First-principles data

Within DFT (PBEsol), the (010) facet of monoclinic TaNbP4 [No. 8] (9.7 Å slab) is found to have a workfunction of 4.52 eV. The (010) surface of WMoSi4 [Cmmm] (11.8 Å film) was studied in DFT (PBEsol), where its workfunction equals 4.60 eV. The (100) facet of orthorhombic HfZrAs4 [No. 31] (3.6 Å slab) was studied in DFT (PBE), where its workfunction equals 4.43 eV. Within DFT (PBEsol), the (101) facet of tetragonal Co2B [No. 140] (4.8 Å slab) is found to have a workfunction of 4.89 eV.